Simulation summary

According to r2SCAN, BaCuGe2Ni in I-4m2, No. 119 has a nearest neighbours (Cu–Ge) of 2.38 Å, a nearest neighbours (Ni–Ge) of 2.38 Å and a nearest neighbours (Ba–Ge) of 3.48 Å. According to r2SCAN+rVV10, C2H5N3S2 in P21 has a nearest neighbours (H–N) of 1.01 Å, a nearest neighbours (C–N) of 1.32 Å and a nearest neighbours (C–S) of 1.68 Å. According to r2SCAN, Mg3Co2P2 in Cmcm has a nearest neighbours (Co–P) of 2.19 Å and a nearest neighbours (Mg–P) of 2.62 Å. At the r2SCAN+rVV10 level, C3H8ClNO2 in P2_12_12_1, No. 19 shows a nearest neighbours (H–O) of 1.01 Å, a nearest neighbours (H–N) of 1.03 Å, a nearest neighbours (C–H) of 1.09 Å, a nearest neighbours (C–O) of 1.22 Å and a nearest neighbours (H–Cl) of 1.98 Å. According to r2SCAN+rVV10, C22H34I6N2Pd2 in P-1, No. 2 has a nearest neighbours (H–C) of 1.08 Å, a nearest neighbours (N–C) of 1.35 Å and a nearest neighbours (Pd–I) of 2.60 Å. At the r2SCAN level, Ba6IrSr8 in R-3, No. 148 shows a nearest neighbours (Sr–Ir) of 2.95 Å, a nearest neighbours (Sr–Sr) of 4.15 Å and a nearest neighbours (Ba–Ba) of 4.35 Å. According to r2SCAN, BaSn4Zn in Cmcm, No. 63 has a nearest neighbours (Zn–Sn) of 2.71 Å, a nearest neighbours (Sn–Sn) of 2.83 Å and a nearest neighbours (Ba–Sn) of 3.58 Å. According to r2SCAN, Ba3C3N3Ru in P6_3/m, No. 176 has a nearest neighbours (C–N) of 1.23 Å, a nearest neighbours (Ru–C) of 1.90 Å and a nearest neighbours (Ba–N) of 2.74 Å. According to r2SCAN, CoCuH6Na2 in P-3m1, No. 164 has a nearest neighbours (Co–H) of 1.56 Å, a nearest neighbours (Cu–H) of 1.86 Å and a nearest neighbours (Na–H) of 2.46 Å. At the r2SCAN+rVV10 level, Br6K2Os in I4/mmm, No. 139 shows a nearest neighbours (Os–Br) of 2.45 Å and a nearest neighbours (K–Br) of 3.57 Å. At the r2SCAN+U level, Cu2H3KO10Se2 in C2/m, No. 12 shows a nearest neighbours (H–O) of 0.98 Å, a nearest neighbours (Se–O) of 1.62 Å, a nearest neighbours (Cu–O) of 1.95 Å and a nearest neighbours (K–O) of 2.72 Å. According to r2SCAN+rVV10, Ca5GaBi6 in C2/m has a nearest neighbours (Ca–Bi) of 3.24 Å and a nearest neighbours (Ca–Ga) of 3.38 Å. According to r2SCAN, Fe2B7 in Pbam has a nearest neighbours (B–B) of 1.62 Å and a nearest neighbours (Fe–B) of 1.93 Å. At the r2SCAN+rVV10 level, PtTe5Y6 in C2/m, No. 12 shows a nearest neighbours (Y–Pt) of 2.76 Å and a nearest neighbours (Y–Te) of 3.09 Å. According to r2SCAN, Co4Ga3Sc2 in C2/m, No. 12 has a nearest neighbours (Co–Co) of 2.38 Å, a nearest neighbours (Co–Ga) of 2.41 Å and a nearest neighbours (Sc–Co) of 2.54 Å. At the r2SCAN level, Pt12Sn3V in P4/mmm, No. 123 shows a nearest neighbours (Pt–Pt) of 2.74 Å, a nearest neighbours (V–Pt) of 2.74 Å and a nearest neighbours (Pt–Sn) of 2.82 Å. According to r2SCAN, AlNi5Sc4 in P4/mmm, No. 123 has a nearest neighbours (Ni–Al) of 2.55 Å and a nearest neighbours (Sc–Ni) of 2.68 Å. At the r2SCAN+rVV10 level, Cs4Se8Sm3Tm in R-3m, No. 166 shows a nearest neighbours (Tm–Se) of 2.87 Å, a nearest neighbours (Sm–Se) of 2.93 Å and a nearest neighbours (Cs–Se) of 3.56 Å. According to r2SCAN, As3Ca2HfRh4 in P-4m2, No. 115 has a nearest neighbours (Rh–As) of 2.43 Å, a nearest neighbours (Hf–Rh) of 2.60 Å and a nearest neighbours (Ca–As) of 3.09 Å. According to r2SCAN+rVV10, Cl9CuPb2Rb3 in P-3m1, No. 164 has a nearest neighbours (Cu–Cl) of 2.42 Å, a nearest neighbours (Pb–Cl) of 2.76 Å and a nearest neighbours (Rb–Cl) of 3.74 Å. According to r2SCAN+U, HgNiPuO6 in C2/c has a nearest neighbours (Ni–O) of 1.86 Å, a nearest neighbours (Pu–O) of 1.88 Å and a nearest neighbours (Hg–O) of 2.02 Å. According to r2SCAN, PdPt9Ga2 in P4/mmm has a nearest neighbours (Pt–Ga) of 2.71 Å, a nearest neighbours (Pt–Pt) of 2.75 Å and a nearest neighbours (Pd–Pt) of 2.78 Å. According to r2SCAN, In2Ir2La5 in Cmce, No. 64 has a nearest neighbours (La–Ir) of 2.85 Å and a nearest neighbours (La–In) of 3.37 Å. At the r2SCAN+rVV10 level, Sc3Se8Tl4U in R-3m, No. 166 shows a nearest neighbours (Sc–Se) of 2.74 Å, a nearest neighbours (U–Se) of 2.88 Å and a nearest neighbours (Tl–Se) of 3.19 Å. According to r2SCAN, L21 Au2InU has a nearest neighbours (Au–In) of 3.05 Å and a nearest neighbours (U–Au) of 3.05 Å. According to r2SCAN+rVV10, K2Ce2PuSe6 in C2/m has a nearest neighbours (Pu–Se) of 2.89 Å, a nearest neighbours (Ce–Se) of 2.92 Å and a nearest neighbours (K–Se) of 3.32 Å. According to r2SCAN, LiAcZr2N4 in Cmcm has a nearest neighbours (Li–N) of 1.92 Å, a nearest neighbours (Zr–N) of 2.17 Å and a nearest neighbours (Ac–N) of 2.57 Å. According to r2SCAN+rVV10, C10H13ClN4O in Cc, No. 9 has a nearest neighbours (H–N) of 1.02 Å, a nearest neighbours (C–H) of 1.09 Å, a nearest neighbours (C–O) of 1.24 Å, a nearest neighbours (C–N) of 1.30 Å, a nearest neighbours (C–C) of 1.41 Å and a nearest neighbours (C–Cl) of 1.75 Å. At the r2SCAN level, FeO3SSr2 in P4/nmm, No. 129 shows a nearest neighbours (Fe–O) of 1.88 Å, a nearest neighbours (Fe–S) of 2.44 Å and a nearest neighbours (Sr–O) of 2.47 Å. At the r2SCAN level, MgO4Se in I-4, No. 82 shows a nearest neighbours (Se–O) of 1.64 Å and a nearest neighbours (Mg–O) of 1.94 Å. According to r2SCAN+rVV10, AcKO3Pb in P2_1/m, No. 11 has a nearest neighbours (Pb–O) of 2.25 Å, a nearest neighbours (Ac–O) of 2.48 Å and a nearest neighbours (K–O) of 2.79 Å. According to r2SCAN, BrLi5O6 in C2/m, No. 12 has a nearest neighbours (Br–O) of 1.78 Å and a nearest neighbours (Li–O) of 2.01 Å.